First-principles data

[TASK] oxygen vacancy with 2 incorporated hydrogen atoms near the interface of amorphous HfO2 on amorphous In2O3, 1.3 Å into the amorphous In2O3 from interface 1 (remark: one site in one model; shallow levels aren't counted; the passivant doesn't stay bonded at the defect; a nearby site is lower; a lower state of another sort isn't counted): q(EF = E_VBM), a-In2O3 = 4 e, stable charge q with the Fermi energy at the amorphous In2O3 conduction-band edge = 2 e